First-principles data

With SevenNet-0 (machine-learned potential), we obtain for ordered Cd<sub>0.4</sub>Zn<sub>0.6</sub>Se (space group I-4m2, no. 119) (+3.6% biaxial strain in (001), no Poisson relaxation) an E<sub>strained</sub> − E<sub>unstrained</sub> of 21.16 meV atom⁻¹ and an average in-plane stress (tensile positive) of 3.377 GPa.
Calculations on zirconium(IV) oxide (space group P4<sub>2</sub>/nmc, no. 137) (strained +1.5% in shear between [001] and [110]) with r²SCAN yield an E<sub>strained</sub> − E<sub>unstrained</sub> of 0.256 meV atom⁻¹ and a shear stress τ of 0.448 GPa.
Calculations on As<sub>3</sub>Ga<sub>6</sub>InN<sub>4</sub> (space group R3m, no. 160) (+0.5% (0001) biaxial strain) with MACE-MPA-0 (machine-learned potential) yield an E<sub>strained</sub> − E<sub>unstrained</sub> of 0.363 meV atom⁻¹ and an average in-plane stress (tensile positive) of 0.688 GPa.
With PET-OMat-S (machine-learned potential), we obtain for Co<sub>4</sub>Nb<sub>5</sub>W (space group P4/mmm, no. 123) (under uniaxial strain of +1.5% in the [001] direction, other dimensions fixed) (remark: doubtful: it relaxed to a cell whose proportions differ from the given one's by over 8%) an E<sub>strained</sub> − E<sub>unstrained</sub> of 2.211 meV atom⁻¹ and a uniaxial stress (+ tensile, − compressive) of 3.118 GPa.